Calculated properties

We ran ωB97M-V//PBE0-D3(BJ) on gaseous RhCl3 (remark: a ground state's spin is unsure) and found that its ground-state spin multiplicity (2S+1) is 1. We ran r2SCAN on HSE06 geometries on C on O's site next to N on O's site in α-Al2O3 (space group R-3c) (charge +1, spin 1, about C1 symmetry) (remark: such values missed their lab check; the ground state is unsure; not corrected for spin contamination; values under 150 MHz may be the supercell's) and found that its ZFS parameter D (spin-spin only) is 14375 MHz and its magnitude of the zero-field splitting parameter E (spin-spin contribution only) is 78 MHz. We ran DFT (PBEsol) on Ge (space group Fd3̄m) (pure shear stress on the (001) plane in the [110] direction) and found that its true shear stress at a shear strain of 21% is 8.89 GPa, its true shear stress at a shear strain of 24.5% is 9.13 GPa, its true shear stress at a shear strain of 26.2% is 9.01 GPa and its true shear stress at a shear strain of 28% is 8.49 GPa. We ran r2SCAN meta-GGA on Al at the Σ3 (110) twist grain boundary in bcc Mo (one solute atom per 0.84 nm²) (remark: this method missed its lab check) and found that its lowest segregation energy, referenced to a substitutional site in bulk Mo (negative values favour segregation) is 0.02 eV. We ran r2SCAN+rVV10//rev-vdW-DF2 on CCC adsorbed on the Co/Si termination of CoSi(100) (remark: the same calculation in rev-vdW-DF2 missed its lab check; the slab's lower magnetic state isn't used) and found that its formation energy with CH₄(g) and H₂(g) as reference states is 6.23 eV. When gaseous HfF2(OH)2 is calculated with PBE0-D3(BJ), the d(Hf-F), centre to ligand is 1.904 Å, the d(Hf-O), centre to ligand is 1.900 Å, the intrinsic atomic orbital (IAO) charge of the central Hf atom is 1.81 e and the net Bader charge on the Hf center is 2.77 e. When WF₆ on θ = 0.25 ML O (hcp hollows, 2×2) on Ru(0001) (coverage 0.99 × 10¹⁴ cm⁻², molecular state) is calculated with r2SCAN+rVV10 (remark: not checked against measurements; partly dissociated, with a bond stretched by over 18%; a bond of the surface opens), the binding energy to the surface (negative if bound) is -0.93 eV. We ran B2GP-PLYP-D3(BJ)//ωB97X-D3(BJ) on gaseous OsH⁻ (triplet, anion of: osmium monohydride) (remark: a ground state's spin is unsure; spin-contaminated) and found that its electronic energy of the quintet relative to the triplet is 0.09 eV. We ran r2SCAN+rVV10 on monoclinic (P21/c) ZrO2 with Al on 3.12% of the cation sites, Ga on 3.12% of the cation sites and compensating vacancies on 1.56% of the O sites (stress-free, one quasi-random Zr30AlGaO63 cell) and found that its ECN of Al is 5.6, its mean bond length at Al sites is 1.952 Å, its ECN of Zr is 6.5, its mean bond length at Zr sites is 2.133 Å, its ECN of Ga is 4.6 and its mean bond length at Ga sites is 1.955 Å. We ran RPBE on Mn substitution for Si at the (011) TB of C54 TiSi₂ (one solute per 1.13 nm² of boundary, lattice parameters ordered a < b < c) (remark: not checked against measurements) and found that its lowest segregation energy, referenced to a substitutional site in bulk TiSi₂ (negative values favour segregation) is -0.42 eV. When the gas-phase dissociative electron attachment e⁻ + GaMe2Ph → GaMePh + CH3⁻ is calculated with PBE0-D3(BJ)//ωB97X-D3(BJ) (remark: not checked against measurements), the thermodynamic energy threshold E_thr at 0 K is 3.25 eV. When interstitial O in Rh (space group Fm-3m) (in the lowest form on its migration path) is calculated with r2SCAN meta-GGA (remark: the same calculation in PBEsol missed its lab check), the trace of the relaxation volume tensor is 11.8 Å3. We ran r2SCAN+rVV10 on an N atom (bonded to 2 Ta of the surface) of reacted NF3 (split into N (on Ta) and 3 × F (on Ta)) on clean cubic TaN(100) in a distorted geometry (areal coverage of 0.65 per square nanometer) (remark: the thin slab distorts; the surface is metastable, as it has a lower form; other products may be lower) and found that its d_min(N_ads–Ta_surf) is 1.83 Å, its N-Ta bond length to surface (max) is 1.92 Å and its vertical offset Δz from the highest non-H atom of the pre-adsorption surface is 1.3 Å. When BaPd₂Sb₂ (space group P4/nmm) (r²SCAN geometry) is calculated with r2SCAN + SOC + Boltzmann transport with a constant mean free path (remark: the same calculation in r2SCAN missed its lab check; so anisotropic that a polycrystal's value can lie far from the mean), the 295 K Hall concentration (unsigned, from the mean Hall coefficient) is 4.50 ×10²² cm⁻³ and the μ_H/λ at 295 K (mean free path λ in nm) is 0.719 cm2/V·s. We ran transition-state theory on r2SCAN+rVV10 on the reaction [C2H2N3]* + HfCl4 → Cl* + [C2H2N3]HfCl3 at a full inhibitor layer of 1,2,4-triazole (bound by triazole + OH* → C2H2N3* + H2O; 3.4 per nm²), less one molecule per cell, on amorphous SiO₂ with 4.1 OH/nm² (1.45 nm² supercell, gas pressure 10 Pa) (remark: not checked against measurements; one patch of a glass that a learned potential made; the slab has a lower form; with estimated vibrations) and found that its log10 of the pre-exponential factor for the reaction from the adsorbed state in s⁻¹ at 250 °C is 13.1 and its log10[k(250 °C)/s⁻¹] for the adsorbed precursor state reacting is -3.1. When self-trapped holes (a peroxide at charge +2) in amorphous In-Ga-Zn oxide (In:Ga:Zn = 2:3:1) (on atoms within a few Å of an O site at the top of the valence band, originally bonded to Ga at 1.86 Å, Zn at 1.88 Å, In at 2.06 Å, Fermi level at the conduction band minimum, against the perfect film) is calculated with HSE06 hybrid DFT (remark: a learned potential made the glass; not checked against measurements, and a related check on crystals missed; a single hole may be bound too weakly; one site in one model; a lower form of another sort isn't counted), the charged-state formation energy (q = +1) is 2.16 eV. We ran r2SCAN+rVV10 on O₃ on clean Cu(111) (coverage 1.14 × 10¹⁴ cm⁻², molecular state) (remark: this method missed its lab check; at best metastable, as a reacted form is lower in r2SCAN+rVV10) and found that its binding energy to the surface (negative if bound) is -2.93 eV. When an O atom (bonded to 2 In, 1 Ga and 1 Zn; 3.10 Å from the defect) at an O vacancy holding one H (charge +1; as H on metal; the missing O was bonded to 2 In and 1 Ga; nearest metals Ga at 1.9 Å, In at 2.1 Å, In at 2.7 Å, In at 3.5 Å and In at 3.6 Å) in amorphous InGaZnO4 is calculated with r2SCAN meta-GGA (remark: not checked against measurements; a learned potential made the glass; without the cell's charged background, about 0.2 eV higher per unit of positive charge; with the core hole its sign may differ), the O 1s binding energy shift in the initial-state approximation, relative to the O mean in the pristine film is -0.29 eV and the O 1s binding energy shift in the initial-state approximation, relative to the same atom without the defect is 0.04 eV. We ran HSE06-D3(BJ)//r2SCAN+rVV10 on the etch step *AlBr + HBr(g) → *AlBr-Br + H (on 1 N) (HBr splitting its H-Br bond; once the site has reacted with 1 HBr) on bare AlN(10-10) (0.93 nm² cell) (remark: not checked against measurements; other bonds change too; the product isn't quite the equation's) and found that its ΔE (separated reactants → product) is -3.20 eV. We ran ωB97M-V//PBE0-D3(BJ) on the gas-phase reaction Ta(NtBu)(NMe2)3 → Ta(NtBu)H(NMe2)2 + MeN=CH2 (remark: not checked against measurements) and found that its enthalpy of activation, ΔH‡, at T = 298 K for one step is 186.7 kJ mol⁻¹, its ΔG‡ (298 K, 1 bar), one step is 190 kJ mol⁻¹, its ΔG‡ (500 K, 1 bar), one step is 191 kJ mol⁻¹ and its ΔG‡ (700 K, 1 bar), one step is 192 kJ mol⁻¹. When the recoil ejection of O from the surface of initially bare TiN(100), then modified (N replaced by 2 O: 5.6 per nm²) (outward normal impulse on the oxygen atom, bound to the surface via 2 titanium neighbors and recessed 0.02 Å from the highest atom, 0.71 nm² simulation cell at 0 K) is calculated with r2SCAN meta-GGA, the mean length of its O-Ti bonds to the surface (before the kick) is 1.86 Å, the q(O) of the kicked atom (Bader partitioning, before recoil) is -1.05 e and the average net atomic charge (Bader) per Ti atom bonded to it before the recoil is applied is 2.08 e. When the aqueous cleavage of the Si-O bond of Si(OH)-O at a corner of the cage Si4O6, whose other corners bear H (a cluster model of SiO2) by water (3 further explicit waters, in pure water, associative path) is calculated with ωB97M-V/SMD//B3LYP-D4 (remark: this method missed its lab check), the gas-phase electronic contribution to the activation free energy at 25 °C is 14.9 kJ mol⁻¹, the solvation contribution to the Gibbs free energy of activation (implicit solvent, 25 °C) is -6.8 kJ mol⁻¹, the ΔZPE‡ at 25 °C is 6.4 kJ mol⁻¹, the ΔH‡_thermal (25 °C, excl. ZPE) is -2.6 kJ mol⁻¹ and the -TΔS term in the Gibbs free energy barrier at 25 °C is 50.7 kJ mol⁻¹. When Al(CH3CH(CH2)CH3)2(EtCp) adsorbed on Al/Ir-terminated IrAl(110) is calculated with optB88-vdW//rev-vdW-DF2 (remark: the same calculation in rev-vdW-DF2 missed its lab check on binding energies), the harmonic Gibbs free energy of adsorption at 10 Pa and 200 °C is -1.43 eV, the harmonic Gibbs free energy of adsorption at 10 Pa and 300 °C is -1.07 eV and the harmonic Gibbs free energy of adsorption at 10 Pa and 400 °C is -0.71 eV. When cyclo[C(CHCH)CHCHCHCH]_ads → cyclo[C(CHC)CHCHCHCH]_ads + H_ads at the iridium (111) surface is calculated with optB88-vdW//rev-vdW-DF2 (remark: not checked against measurements), the reaction energy for separately adsorbed reactants and products is 0.10 eV.